We ran RPBE//r²SCAN+rVV10 on the etch step (*Si)2(*SiH)SiF + HF(g) → (*Si)2SiF2 + *SiH2 (HF breaking the Si-Si dimer bond) on Si(100)-(2×1), with one H on each dimer atom (1.18 nm² cell) (remark: not checked against measurements) and found that its binding energy of the reactant on the surface before reaction (negative if bound) is -0.07 eV and its ΔE from the separated reactants to the product is -0.97 eV.
When the etch step (*O)3TiF + HF(g) → (*O)2TiF2···*OH (HF adding across the Ti-O back bond; Ti in place of the reacting Si atom) on α-cristobalite SiO2(101) with 4.9 single silanols per nm² (1.63 nm² cell) is calculated with rev-vdW-DF2//r²SCAN+rVV10 (remark: not checked against measurements), the initial-state adsorption energy E_ad (negative for binding) is -0.38 eV, the reaction energy ΔE_r (product relative to isolated reactants) is -0.44 eV and the relative energy of the product at the best site found (separated reactants as zero) is -0.86 eV.